First-principles data

r2SCAN+rVV10 run on triclinic Po3Br (P-1) finished: average Bader volume of Po = 37.0 Å^3, average Bader volume of Br = 35.1 Å^3
r2SCAN run on Sc6SiTe5 (C2/m) finished: Js = 0.038 T, spin polarisation at the Fermi level = 2 %